Computed values

Formula, Symmetry, Functional, Mean atomic volume [Å³ per atom]
MgCdS2, I41/amd, PET-OMAD-S (machine-learned potential), 18.7
cubic lead hafnium oxide (Pb6HfO8), Fm-3m, OFR2, 17.7